Calculated properties

## monoclinic Cd4Se2STe [Pm]
HSE results
remark: doubtful: it includes the strain energy of another functional's geometry
excess enthalpy over a mechanical mixture of Pmm2 Cd4Se3Te and Pmm2 Cd4S3Te: 3.182 meV/atom